DFT results

| Compound | Space group | Theory | Remark | Total energy with respect to the C2/c structure [meV/atom] |
|---|---|---|---|---|
| KAlTe2 | Immm | SCAN+rVV10 | - | 63.41 |
| NaBiTi2O6 | P4mm | AM05 | doubtful: it relaxed to a cell whose proportions differ from the given one's by over 8% | -47.49 |